Relaxed structures from a DFT study of an O vacancy near the interface of amorphous Al2O3 on monolayer WSe2

They can include metastable forms and reference structures, such as a clean host or a free molecule. Learned potentials proposed many of the starting structures, and made any amorphous part.

A periodic cell (Al64H8O99Se32W16, charge +1, net moment 1 μB), relaxed in HSE06+D3(BJ):
219
Lattice="13.1978 0 0 0 11.4296 0 0 0 19.3007" pbc="T T T"
Se 8.092 8.68 1.549
Se 3.125 0.13 1.613
Se 6.428 0.127 1.567
Se 9.767 0.139 1.596
Se 13.039 0.137 1.64
Se 4.784 2.972 1.614
Se 8.106 2.97 1.619
Se 3.125 5.822 1.606
Se 6.442 5.806 1.585
Se 9.74 5.804 1.636
Se 13.023 5.815 1.642
Se 1.48 8.693 1.617
Se 4.777 8.692 1.57
Se 11.392 8.685 1.602
Se 1.489 2.985 1.698
Se 11.406 2.976 1.708
W 3.152 7.729 3.245
W 6.433 7.732 3.208
W 9.724 7.731 3.237
W 4.793 10.594 3.234
W 8.083 10.596 3.191
W 3.154 2.022 3.292
W 6.445 2.016 3.252
W 9.742 2.019 3.296
W 13.042 2.013 3.347
W 1.49 4.901 3.302
W 4.789 4.883 3.256
W 8.084 4.874 3.272
W 11.386 4.885 3.319
W 13.029 7.727 3.269
W 1.491 10.602 3.271
W 11.393 10.591 3.269
Se 8.067 8.703 4.832
Se 3.164 0.108 4.915
Se 6.453 0.103 4.882
Se 9.764 0.119 4.921
Se 4.816 2.984 4.919
Se 8.074 2.971 4.926
Se 3.161 5.845 4.927
Se 6.432 5.853 4.897
Se 9.711 5.85 4.931
Se 1.501 8.675 4.889
Se 4.81 8.692 4.878
Se 11.359 8.669 4.902
Se 13.013 0.087 4.968
Se 1.517 2.994 4.959
Se 11.371 2.963 4.992
Se 13.039 5.846 4.958
H 1.578 7.91 7.033
H 2.196 10.912 7.04
Al 10.686 0.266 7.403
O 9.009 7.756 7.546
H 8.261 8.447 7.502
O 7.14 9.504 7.721
O 9.918 10.115 7.709
H 8.472 6.96 7.806
O 1.804 10.504 7.824
O 1.497 7.556 7.942
O 9.272 1.036 8.031
O 1.454 2.047 8.017
O 4.468 7.598 8.08
O 12.369 9.17 8.113
O 7.155 6.083 8.201
O 11.589 6.783 8.217
Al 10.566 8.497 8.212
O 12.231 0.639 8.315
O 7.165 3.345 8.26
Al 8.251 10.75 8.327
O 6.849 0.58 8.404
O 4.435 1.975 8.377
Al 5.618 9.038 8.41
Al 0.097 10.631 8.426
O 12.342 3.882 8.542
O 9.656 4.535 8.517
O 4.592 4.864 8.462
Al 5.468 3.379 8.636
Al 13.092 2.362 8.665
Al 13.045 7.634 8.665
O 4.461 10.357 8.706
Al 7.989 1.891 8.759
Al 8.048 4.8 8.87
Al 11.209 5.128 8.857
Al 5.625 6.431 8.883
Al 5.229 0.485 9.04
Al 2.965 7.394 8.961
Al 2.768 2.03 9.074
Al 2.688 10.329 9.458
O 6.176 8.081 9.769
O 2.541 5.954 9.865
O 10.299 8.493 9.944
O 0.844 10.21 9.969
O 2.93 0.548 10.068
Al 3.873 4.733 10.14
O 8.584 10.632 10.096
O 2.982 8.671 10.223
O 0.192 2.082 10.425
O 2.743 3.31 10.351
O 0.109 7.39 10.391
O 8.038 1.919 10.501
O 5.509 3.514 10.455
O 5.176 5.989 10.608
O 5.353 0.808 10.747
O 7.953 4.928 10.675
O 10.934 5.672 10.686
Al 1.241 6.183 11.091
Al 8.958 9.162 11.07
Al 11.161 7.537 11.275
Al 8.85 0.481 11.351
O 0.398 4.663 11.37
Al 12.288 1.213 11.456
Al 6.452 2.005 11.487
Al 1.35 3.049 11.531
Al 9.505 4.84 11.516
Al 6.042 7.878 11.465
Al 0.208 9.688 11.514
O 10.546 1.128 11.619
Al 6.276 4.852 11.581
Al 3.782 0.754 11.696
O 9.458 7.627 11.938
O 11.792 9.165 11.944
Al 3.067 8.391 12.039
O 7.254 9.058 11.98
O 10.692 3.706 12.202
Al 12.036 4.922 12.212
O 13.055 11.258 12.234
O 2.356 6.619 12.406
O 3.763 10.525 12.375
O 7.384 0.656 12.489
O 2.094 1.379 12.525
O 6.747 6.529 12.546
O 9.328 10.299 12.479
O 6.822 3.428 12.601
O 4.689 7.96 12.6
O 1.483 9.063 12.566
O 11.976 6.684 12.687
O 4.544 2.072 12.798
O 12.723 2.132 12.925
O 4.787 4.976 13.001
O 2.121 3.784 13.064
Al 8.357 7.067 13.105
O 9.009 5.409 13.198
Al 10.953 10.183 13.226
Al 10.787 2.15 13.337
Al 7.61 9.905 13.546
Al 0.641 0.821 13.585
Al 2.936 5.379 13.688
O 8.985 2.471 13.784
Al 5.333 6.639 13.761
Al 3.066 2.204 13.898
Al 5.513 3.399 13.884
O 12.492 4.535 13.877
O 10.995 0.316 14.09
Al 7.759 1.258 14.084
Al 4.163 10.545 14.059
Al 8.434 4.096 14.209
Al 12.031 7.305 14.319
O 8.151 8.293 14.332
Al 1.399 9.226 14.308
Al 0.782 3.82 14.381
O 11.161 8.897 14.485
O 5.82 10.179 14.539
O 0.748 10.813 14.725
O 8.165 11.121 14.748
O 3.565 0.647 14.827
O 6.832 4.537 14.839
O 3.864 6.455 14.762
O 3.105 9.289 14.822
O 6.4 2.023 14.905
O 1.289 2.15 14.879
O 3.975 3.432 14.938
O 1.698 5.201 15.019
O 0.423 7.907 14.971
O 11.185 2.576 15.077
Al 11.505 4.298 15.361
O 6.133 7.149 15.417
O 11.29 6.154 15.468
Al 10.891 0.893 15.799
O 9.523 4.388 15.779
Al 7.812 7.883 16.067
O 13.097 3.867 16.239
Al 10.815 9.191 16.227
Al 4.66 6.669 16.293
Al 6.016 10.393 16.314
O 9.183 1.431 16.406
O 12.537 0.796 16.52
Al 6.849 4.949 16.545
Al 8.467 11.149 16.508
Al 3.479 0.734 16.599
O 9.641 7.962 16.573
Al 3.288 9.186 16.633
O 10.168 10.731 16.576
Al 0.473 10.843 16.565
Al 6.326 1.989 16.671
Al 0.602 2.13 16.688
Al 3.892 3.701 16.691
Al 1.179 5.077 16.707
Al 9.876 6.205 16.667
Al 0.448 8.073 16.798
O 7.417 9.462 16.766
O 8.021 6.213 16.862
O 12.418 9.338 16.944
O 4.332 10.603 16.909
O 6.832 0.379 17.041
Al 9.167 3.049 16.992
O 5.086 5.04 16.96
O 1.61 9.427 16.992
O 1.786 0.742 17.078
O 4.582 2.087 17.128
O 7.371 3.345 17.23
O 2.288 3.842 17.302
O 3.987 7.818 17.311
O 0.639 6.52 17.456
O 10.449 3.162 18.135
O 10.77 5.709 18.081
H 11.684 6.006 18.124
H 10.639 4.109 18.339
O 13.084 2.407 18.399
H 12.118 2.638 18.403
H 0.361 2.862 19.111

A periodic cell (Al64H8O99Se32W16), relaxed in HSE06+D3(BJ):
219
Lattice="13.1978 0 0 0 11.4296 0 0 0 19.3007" pbc="T T T"
Se 5.647 9.505 1.546
Se 0.709 0.922 1.622
Se 3.993 0.934 1.577
Se 7.306 0.941 1.579
Se 10.601 0.94 1.61
Se 2.339 3.777 1.593
Se 5.649 3.775 1.589
Se 8.943 3.798 1.622
Se 0.683 6.639 1.605
Se 3.997 6.618 1.556
Se 7.309 6.626 1.571
Se 10.598 6.661 1.629
Se 2.338 9.504 1.564
Se 8.958 9.506 1.573
Se 12.24 9.513 1.592
Se 12.236 3.818 1.656
W 3.993 2.832 3.244
W 2.358 5.683 3.234
W 5.649 5.689 3.228
W 4 8.534 3.192
W 7.29 8.544 3.204
W 0.7 8.558 3.234
W 2.363 11.399 3.24
W 5.648 11.407 3.218
W 8.941 11.406 3.239
W 0.707 2.838 3.272
W 7.295 2.833 3.254
W 10.587 2.838 3.274
W 8.943 5.7 3.264
W 12.239 5.71 3.287
W 10.595 8.563 3.256
W 12.249 11.408 3.258
Se 5.631 9.491 4.845
Se 0.714 0.921 4.9
Se 4.012 0.922 4.891
Se 7.287 0.918 4.891
Se 10.583 0.92 4.905
Se 2.359 3.792 4.914
Se 5.641 3.791 4.896
Se 8.931 3.788 4.921
Se 12.245 3.788 4.931
Se 4.006 6.646 4.869
Se 0.722 6.655 4.888
Se 7.28 6.662 4.886
Se 10.582 6.67 4.925
Se 2.378 9.477 4.862
Se 8.914 9.493 4.87
Se 12.254 9.507 4.901
H 1.39 7.398 7.045
H 1.762 11.033 7.067
H 9.544 6.206 7.435
H 7.41 8.5 7.721
O 12.316 0.553 7.793
O 6.926 9.335 7.791
O 9.65 10.23 7.763
O 1.502 10.481 7.808
O 1.379 2.211 7.947
O 9.45 5.407 7.951
O 1.324 7.546 7.999
O 4.211 7.484 8.124
O 6.863 6.101 8.154
Al 10.618 0.329 8.251
O 6.599 0.439 8.317
O 9.092 1.1 8.252
O 7.065 3.369 8.332
O 12.139 8.912 8.305
O 4.275 1.923 8.41
O 11.658 3.221 8.396
O 12.022 5.973 8.353
Al 8.007 10.862 8.378
Al 12.959 2.154 8.508
O 4.388 4.718 8.539
Al 5.298 8.917 8.504
Al 13.018 10.485 8.53
O 4.214 10.29 8.623
Al 5.37 3.281 8.711
Al 12.868 7.342 8.741
Al 7.935 4.938 8.827
Al 10.908 4.719 8.851
Al 5.362 6.291 8.901
Al 5.043 0.402 8.994
Al 10.572 9.406 9.014
Al 2.605 1.999 9.085
Al 8.254 2.315 9.118
Al 2.727 7.305 9.057
Al 2.445 10.268 9.372
O 9.302 3.687 9.555
O 5.911 7.997 9.833
O 2.314 5.835 9.903
O 9.783 8.187 9.903
O 2.691 0.464 10.026
O 0.698 10.07 10.004
O 8.309 10.448 10.12
Al 3.613 4.598 10.202
O 2.862 8.659 10.214
O 13.171 1.762 10.286
O 2.482 3.177 10.434
O 5.275 3.363 10.534
O 0.096 7.405 10.486
O 5.083 0.612 10.736
O 7.727 1.715 10.655
O 7.589 5 10.672
O 10.635 5.481 10.677
O 4.918 5.894 10.655
Al 8.525 8.936 11.124
Al 11.987 0.782 11.233
Al 1.002 5.975 11.152
O 0.063 4.45 11.29
Al 9.22 4.417 11.254
Al 10.691 7.238 11.302
Al 8.544 0.249 11.441
Al 13.158 9.218 11.38
Al 0.948 2.818 11.503
Al 5.737 7.629 11.504
O 10.244 0.886 11.643
Al 6.138 1.783 11.551
Al 6.017 4.721 11.589
Al 3.509 0.588 11.668
O 11.454 8.843 11.754
O 9.074 7.434 11.989
Al 2.977 8.647 12.007
O 6.893 8.884 12.029
O 10.428 3.444 12.171
Al 11.712 4.698 12.185
O 12.652 10.837 12.236
O 3.587 10.338 12.403
O 1.863 1.004 12.548
O 2.003 6.209 12.518
O 1.294 8.857 12.54
O 9.053 10.067 12.491
O 7.049 0.405 12.556
O 6.588 3.259 12.643
O 6.425 6.327 12.644
O 4.368 7.768 12.629
O 12.522 1.825 12.708
O 11.657 6.449 12.67
O 4.297 1.865 12.801
O 4.501 4.743 13.022
O 1.793 3.446 13.069
O 8.723 5.079 13.12
Al 10.797 9.978 13.085
Al 10.568 1.898 13.244
Al 8.084 6.72 13.157
Al 0.328 0.494 13.49
Al 7.359 9.625 13.601
Al 2.627 5.095 13.721
O 8.717 2.176 13.775
O 12.208 4.263 13.839
Al 4.989 6.44 13.801
Al 2.74 1.947 13.892
Al 5.188 3.191 13.908
Al 7.933 3.74 13.884
O 10.778 0.06 14.05
Al 7.497 0.974 14.138
Al 3.937 10.364 14.129
Al 11.792 7.057 14.294
O 7.886 8.007 14.35
Al 1.168 8.957 14.278
Al 0.477 3.535 14.375
O 10.957 8.674 14.39
O 5.566 9.944 14.611
O 0.491 10.534 14.701
O 6.544 4.288 14.849
O 3.566 6.172 14.835
O 2.867 9.087 14.829
O 7.914 10.845 14.787
O 3.322 0.444 14.858
O 6.136 1.79 14.919
O 0.946 1.85 14.856
O 3.662 3.186 14.949
O 0.199 7.637 14.936
O 10.965 2.301 14.999
O 1.405 4.889 15.036
Al 11.207 4.045 15.328
O 5.844 6.931 15.442
O 11.095 5.931 15.48
Al 10.628 0.627 15.735
O 9.405 4.165 15.911
Al 7.56 7.622 16.084
Al 10.559 8.929 16.131
O 12.81 3.591 16.242
Al 4.404 6.419 16.339
O 8.948 1.18 16.401
Al 5.762 10.138 16.383
O 12.242 0.497 16.524
Al 6.625 4.685 16.546
O 9.405 7.69 16.531
O 9.918 10.46 16.545
Al 0.197 10.557 16.525
Al 8.228 10.892 16.535
Al 3.209 0.514 16.627
Al 0.267 1.831 16.645
Al 3.028 8.951 16.643
Al 6.081 1.752 16.689
Al 3.629 3.477 16.706
Al 0.895 4.804 16.71
Al 9.647 5.917 16.667
Al 0.186 7.796 16.757
O 7.172 9.204 16.813
O 7.765 5.965 16.868
O 12.154 9.059 16.884
O 4.064 10.379 16.943
Al 8.966 2.804 16.995
O 4.856 4.785 16.985
O 1.344 9.158 16.988
O 6.589 0.138 17.072
O 1.505 0.492 17.067
O 4.331 1.861 17.147
O 7.154 3.09 17.241
O 3.751 7.602 17.341
O 2.05 3.649 17.357
O 0.38 6.261 17.453
O 10.224 2.846 18.204
O 10.469 5.455 18.15
H 11.37 5.78 18.22
H 11.775 2.343 18.336
O 12.768 2.145 18.385
H 10.402 3.802 18.378
H 13.161 2.836 18.928

A periodic cell (Al64H8O99Se32W16), relaxed in HSE06+D3(BJ):
219
Lattice="13.1978 0 0 0 11.4296 0 0 0 19.3007" pbc="T T T"
Se 3.799 0.73 1.645
Se 3.797 6.425 1.623
Se 7.106 6.432 1.642
Se 2.141 9.299 1.638
Se 5.447 9.306 1.628
Se 8.752 9.311 1.648
Se 0.507 0.721 1.675
Se 7.107 0.738 1.661
Se 10.4 0.747 1.709
Se 2.141 3.579 1.653
Se 5.456 3.575 1.66
Se 8.747 3.597 1.69
Se 12.029 3.62 1.719
Se 0.482 6.439 1.656
Se 10.392 6.463 1.694
Se 12.043 9.31 1.655
W 0.504 2.639 3.328
W 3.794 2.631 3.308
W 7.102 2.634 3.331
W 2.15 5.489 3.295
W 5.446 5.492 3.296
W 8.74 5.502 3.333
W 12.047 5.515 3.346
W 0.496 8.344 3.3
W 3.799 8.33 3.272
W 7.092 8.344 3.283
W 10.396 8.368 3.321
W 2.162 11.202 3.304
W 5.447 11.208 3.298
W 8.726 11.195 3.327
W 12.075 11.195 3.328
W 10.391 2.667 3.354
Se 3.796 6.439 4.941
Se 2.167 9.28 4.931
Se 5.43 9.288 4.928
Se 0.53 0.73 4.957
Se 3.805 0.727 4.96
Se 7.077 0.724 4.973
Se 10.403 0.723 4.954
Se 2.157 3.597 4.97
Se 5.437 3.593 4.964
Se 8.729 3.607 5.001
Se 12.062 3.607 4.997
Se 0.517 6.446 4.967
Se 7.077 6.458 4.957
Se 10.39 6.473 4.981
Se 8.719 9.277 4.952
Se 12.06 9.292 4.971
H 1.432 8.336 7.19
H 1.624 11.427 7.289
Al 10.515 0.456 7.514
H 9.55 6.401 7.547
O 9.713 10.304 7.739
O 12.234 0.662 7.77
H 7.453 8.529 7.786
O 6.977 9.372 7.822
O 1.379 2.175 7.914
O 1.441 10.67 7.86
O 9.47 5.549 7.974
O 1.341 7.786 7.978
O 9.085 1.196 8.075
O 4.237 7.536 8.083
O 6.872 6.16 8.153
O 6.614 0.455 8.32
O 7.104 3.429 8.287
O 11.755 3.42 8.319
O 12.037 6.165 8.306
O 12.155 9.114 8.346
O 4.296 1.968 8.378
Al 8.041 10.917 8.371
Al 12.942 2.24 8.481
O 4.404 4.744 8.501
Al 5.316 8.966 8.488
O 4.222 10.336 8.587
Al 5.408 3.318 8.69
Al 12.87 7.539 8.717
Al 12.971 10.686 8.721
Al 10.97 4.879 8.819
Al 7.96 5.001 8.812
Al 5.363 6.333 8.891
Al 5.049 0.446 8.984
Al 8.325 2.387 9.049
Al 2.738 7.41 9
Al 2.623 2.052 9.059
Al 10.634 9.695 9.166
Al 2.462 10.341 9.374
O 9.355 3.755 9.501
O 2.271 5.92 9.771
O 5.898 8.03 9.825
O 9.889 8.325 9.908
O 2.758 0.535 10.016
Al 3.554 4.692 10.118
O 0.787 10.128 10.08
O 8.459 10.519 10.087
O 13.183 1.789 10.229
O 2.928 8.718 10.197
O 2.481 3.253 10.382
O 5.38 3.349 10.495
O 0.101 7.477 10.475
O 7.822 1.752 10.583
O 7.625 5.04 10.648
O 10.684 5.553 10.642
O 4.89 5.888 10.621
O 5.145 0.641 10.725
Al 12.014 0.721 11.142
Al 1.013 6.027 11.087
Al 8.624 8.999 11.118
Al 9.274 4.472 11.207
O 0.084 4.498 11.254
Al 10.761 7.305 11.278
Al 8.631 0.32 11.422
Al 0.011 9.255 11.408
Al 6.227 1.841 11.467
Al 0.923 2.841 11.496
Al 6.027 4.751 11.544
Al 5.805 7.736 11.508
O 10.306 0.945 11.642
Al 3.57 0.641 11.661
O 11.518 8.876 11.806
O 9.123 7.47 11.944
Al 3.035 8.706 11.982
O 6.971 8.979 11.99
O 10.473 3.503 12.136
Al 11.752 4.753 12.169
O 12.69 10.864 12.283
O 2.087 6.198 12.411
O 3.647 10.387 12.388
O 7.133 0.475 12.508
O 1.914 1.029 12.536
O 1.361 8.874 12.548
O 9.131 10.121 12.49
O 12.607 1.88 12.639
O 6.644 3.292 12.605
O 6.474 6.396 12.588
O 4.424 7.828 12.612
O 11.699 6.493 12.662
O 4.328 1.918 12.786
O 1.832 3.482 13.038
O 4.577 4.781 12.999
O 8.775 5.129 13.095
Al 8.137 6.764 13.122
Al 10.886 10.04 13.099
Al 10.652 1.957 13.21
Al 0.376 0.547 13.473
Al 7.455 9.687 13.577
Al 2.684 5.129 13.67
O 8.785 2.235 13.764
Al 7.973 3.781 13.82
O 12.259 4.307 13.817
Al 5.047 6.48 13.762
Al 2.784 1.992 13.868
Al 5.238 3.22 13.872
O 10.853 0.126 14.049
Al 7.556 1.037 14.098
Al 4.001 10.419 14.112
Al 0.53 3.585 14.35
Al 11.851 7.12 14.28
O 7.951 8.058 14.314
Al 1.237 9.019 14.28
O 11.021 8.734 14.402
O 5.634 10.008 14.585
O 0.559 10.594 14.706
O 3.381 0.495 14.844
O 0.996 1.903 14.84
O 6.611 4.329 14.814
O 3.617 6.221 14.788
O 2.938 9.143 14.823
O 7.983 10.918 14.765
O 6.19 1.834 14.891
O 3.712 3.236 14.921
O 0.262 7.697 14.928
O 11.043 2.36 14.972
O 1.459 4.947 14.995
Al 11.272 4.103 15.318
O 5.907 6.972 15.399
O 11.169 5.991 15.469
Al 10.7 0.698 15.727
O 9.506 4.222 15.95
Al 7.629 7.676 16.054
Al 10.628 8.987 16.136
O 12.877 3.651 16.231
Al 4.462 6.469 16.293
O 9.032 1.247 16.412
Al 5.833 10.2 16.355
O 12.309 0.563 16.534
Al 6.693 4.741 16.506
O 9.469 7.747 16.521
O 9.985 10.52 16.535
Al 0.265 10.62 16.523
Al 8.3 10.963 16.513
Al 3.279 0.569 16.61
Al 0.337 1.893 16.628
Al 3.1 9.008 16.632
Al 6.149 1.812 16.661
Al 3.695 3.533 16.674
Al 0.965 4.868 16.676
Al 9.726 5.975 16.663
Al 0.254 7.856 16.746
O 7.832 6.02 16.838
O 7.237 9.259 16.78
O 4.922 4.84 16.947
O 12.223 9.119 16.892
O 4.137 10.435 16.932
Al 9.039 2.868 17.016
O 1.415 9.217 16.984
O 6.66 0.199 17.052
O 1.576 0.556 17.059
O 4.399 1.92 17.126
O 7.217 3.149 17.22
O 2.121 3.72 17.333
O 3.821 7.646 17.31
O 0.457 6.32 17.438
O 10.557 5.543 18.154
H 11.465 5.853 18.199
O 10.273 2.91 18.257
O 12.883 2.221 18.393
H 11.896 2.425 18.374
H 10.461 3.866 18.412
H 0.116 2.906 18.914

A periodic cell (Al64H8O99Se32W16, charge +1, net moment 1 μB), relaxed in HSE06+D3(BJ):
219
Lattice="13.1978 0 0 0 11.4296 0 0 0 19.3007" pbc="T T T"
Se 3.817 0.767 1.623
Se 7.128 0.774 1.639
Se 2.158 3.612 1.634
Se 5.475 3.608 1.637
Se 0.501 6.474 1.638
Se 3.816 6.456 1.595
Se 7.127 6.464 1.615
Se 2.16 9.34 1.606
Se 5.468 9.344 1.597
Se 8.772 9.35 1.625
Se 12.061 9.351 1.632
Se 0.527 0.759 1.661
Se 10.419 0.787 1.697
Se 8.769 3.633 1.671
Se 12.047 3.659 1.704
Se 10.413 6.5 1.675
W 3.818 8.367 3.238
W 0.521 2.677 3.314
W 3.813 2.666 3.288
W 7.121 2.669 3.31
W 10.41 2.709 3.342
W 2.174 5.523 3.272
W 5.466 5.526 3.271
W 8.757 5.538 3.312
W 12.064 5.553 3.331
W 0.52 8.388 3.272
W 7.108 8.378 3.254
W 10.415 8.406 3.3
W 2.183 11.235 3.284
W 5.466 11.243 3.274
W 8.743 11.23 3.308
W 12.095 11.231 3.309
Se 0.548 0.766 4.942
Se 3.826 0.761 4.939
Se 10.424 0.759 4.939
Se 5.456 3.63 4.942
Se 0.545 6.491 4.937
Se 3.819 6.479 4.913
Se 7.092 6.495 4.932
Se 2.195 9.31 4.904
Se 5.446 9.321 4.899
Se 8.729 9.308 4.923
Se 12.084 9.327 4.946
Se 7.092 0.759 4.952
Se 2.179 3.634 4.951
Se 8.742 3.645 4.983
Se 12.082 3.648 4.985
Se 10.404 6.513 4.962
H 1.426 7.645 7.044
H 1.75 11.309 7.185
Al 10.481 0.433 7.443
H 9.562 6.261 7.441
H 7.44 8.53 7.734
O 9.688 10.27 7.673
O 6.967 9.373 7.792
O 1.534 10.577 7.774
O 12.172 0.516 7.941
O 9.476 5.454 7.946
O 1.34 2.078 7.956
O 1.335 7.676 8.004
O 9.087 1.151 8.105
O 6.895 6.147 8.149
O 4.232 7.524 8.098
O 6.61 0.459 8.323
O 11.71 3.298 8.314
O 7.108 3.406 8.314
O 12.041 6.049 8.319
O 12.127 8.999 8.294
O 4.29 1.96 8.388
Al 8.02 10.904 8.365
O 4.422 4.748 8.51
Al 5.317 8.958 8.479
Al 13.076 10.497 8.495
Al 12.923 2.16 8.55
O 4.229 10.327 8.604
Al 5.408 3.31 8.69
Al 12.872 7.419 8.732
Al 10.948 4.778 8.827
Al 7.965 4.98 8.819
Al 5.385 6.33 8.882
Al 5.051 0.438 8.99
Al 2.751 7.363 9.038
Al 10.547 9.494 9.004
Al 2.62 2.017 9.066
Al 8.325 2.358 9.07
Al 2.476 10.312 9.366
O 9.368 3.717 9.531
O 5.921 8.039 9.812
O 2.33 5.886 9.861
O 9.837 8.218 9.879
O 2.737 0.5 10.028
O 0.718 10.115 9.983
O 8.464 10.482 10.066
Al 3.636 4.65 10.163
O 2.887 8.705 10.207
O 13.175 1.825 10.314
O 2.502 3.228 10.383
O 5.332 3.384 10.507
O 0.103 7.457 10.475
O 7.81 1.726 10.599
O 4.946 5.918 10.629
O 5.133 0.647 10.728
O 7.642 5.026 10.653
O 10.693 5.521 10.665
Al 1.036 6.034 11.135
Al 8.6 8.969 11.119
Al 9.28 4.451 11.235
Al 12.08 0.88 11.346
O 0.113 4.501 11.284
Al 10.766 7.284 11.292
Al 8.632 0.288 11.419
Al 0.002 9.28 11.389
Al 6.216 1.819 11.508
Al 1.017 2.889 11.5
Al 5.793 7.683 11.488
O 10.333 0.92 11.612
Al 6.055 4.754 11.565
Al 3.568 0.626 11.672
O 11.499 8.908 11.766
O 9.147 7.475 11.981
Al 3.022 8.675 12.002
O 6.96 8.937 11.992
O 10.49 3.474 12.157
Al 11.762 4.743 12.186
O 12.748 10.901 12.242
O 3.633 10.372 12.393
O 7.125 0.454 12.518
O 1.923 1.057 12.542
O 2.069 6.26 12.481
O 1.338 8.895 12.534
O 9.108 10.117 12.47
O 6.65 3.29 12.611
O 6.485 6.373 12.608
O 4.428 7.811 12.613
O 11.721 6.497 12.663
O 4.348 1.908 12.79
O 12.594 1.887 12.773
O 4.57 4.782 12.999
O 1.853 3.5 13.054
O 8.784 5.112 13.096
Al 8.144 6.754 13.137
Al 10.828 10.012 13.106
Al 10.607 1.95 13.267
Al 0.421 0.541 13.521
Al 7.398 9.659 13.591
Al 2.68 5.148 13.702
O 8.776 2.216 13.757
O 12.259 4.313 13.839
Al 5.054 6.476 13.78
Al 2.809 1.995 13.889
Al 5.248 3.226 13.885
Al 7.981 3.776 13.851
O 10.82 0.111 14.043
Al 7.553 1.01 14.112
Al 3.993 10.398 14.118
Al 11.849 7.099 14.294
O 7.941 8.044 14.327
Al 1.225 8.996 14.276
Al 0.53 3.575 14.367
O 11.011 8.716 14.397
O 5.63 9.98 14.584
O 0.558 10.576 14.71
O 3.384 0.479 14.846
O 6.606 4.326 14.824
O 3.627 6.214 14.81
O 2.927 9.119 14.817
O 7.974 10.885 14.764
O 6.197 1.828 14.895
O 1.032 1.899 14.86
O 3.728 3.229 14.935
O 0.255 7.68 14.934
O 11.017 2.348 15.009
O 1.461 4.935 15.019
Al 11.268 4.092 15.337
O 5.906 6.966 15.418
O 11.156 5.978 15.481
Al 10.693 0.671 15.741
O 9.477 4.209 15.929
Al 7.621 7.659 16.067
Al 10.622 8.967 16.141
O 12.875 3.631 16.236
Al 4.467 6.455 16.318
O 9.011 1.222 16.398
Al 5.826 10.176 16.362
O 12.315 0.548 16.523
Al 6.689 4.722 16.525
O 9.462 7.731 16.528
O 9.982 10.503 16.537
Al 0.265 10.6 16.534
Al 8.289 10.935 16.515
Al 3.276 0.549 16.616
Al 0.349 1.88 16.649
Al 3.092 8.983 16.632
Al 6.145 1.792 16.667
Al 3.693 3.513 16.692
Al 0.961 4.848 16.696
Al 9.709 5.959 16.671
Al 0.249 7.836 16.756
O 7.234 9.243 16.789
O 7.823 6.005 16.856
O 12.218 9.101 16.892
O 4.13 10.411 16.924
O 6.65 0.176 17.05
Al 9.031 2.844 17.001
O 4.919 4.822 16.965
O 1.41 9.196 16.985
O 1.575 0.529 17.07
O 4.395 1.898 17.132
O 7.214 3.129 17.225
O 2.11 3.68 17.34
O 3.816 7.633 17.326
O 0.449 6.3 17.45
O 10.274 2.883 18.231
O 10.544 5.504 18.151
H 11.449 5.822 18.205
O 12.864 2.2 18.396
H 11.874 2.399 18.361
H 10.456 3.838 18.397
H 0.082 2.885 18.927
